Task: estimate the DFT (PBEsol) result for SiO2 (space group I41/amd) (remark: doubtful).
Answer: energy relative to the C2/c structure 109.6 meV/atom

Task: estimate the r2SCAN meta-GGA result for magnesium metagermanate ilmenite (remark: doubtful: it includes the strain energy of another functional's geometry).
Answer: energy relative to the C2/c structure -1.42 meV/atom